Simulation summary

* 4H-silicon carbide, hydrogen interstitial defect adjacent to vanadium substituting for silicon, 4H polytype, charge -2, spin 1, on the quasi-cubic site of Si, about Cs symmetry, nucleus: V with 1 H at 1.70 Å and 4 C at 2.05 to 2.10 Å, part of the defect and with the most spin: r2SCAN on HSE06 geometries (remark: not checked against measurements) CQ(⁵¹V) 7.54 MHz